First-principles data

a lone Pb ad-atom on Pt(100) was studied in PBEsol (remark: the same calculation in r2SCAN+rVV10 missed its lab check on barriers), where its adatom migration barrier for hopping in the most favorable direction equals 0.653 eV and its adatom–surface atom exchange barrier, E_ex equals 1.046 eV.

isolated Al(ads) on biaxially strained Cu(100) (ε = −1.5%, compressive) was studied in RPBE (remark: not checked against measurements), where its adatom migration barrier for hopping in the most favorable direction equals 0.479 eV and its adatom–surface atom exchange barrier, E_ex equals 0.639 eV.

Within r²SCAN+rVV10, an isolated Ag adatom on Mo(110) under 3% biaxial tensile strain (remark: not checked against measurements) is found to have an adatom migration barrier for hopping in the most favorable direction of 0.192 eV.

Within RPBE, a single Co adatom on Ta(110) with Au in a quarter of its top layer (remark: not checked against measurements; the added element's arrangement is assumed) is found to have an adatom migration barrier for hopping in the most favorable direction of 0.886 eV and an adatom–surface atom exchange barrier, E_ex of 0.564 eV.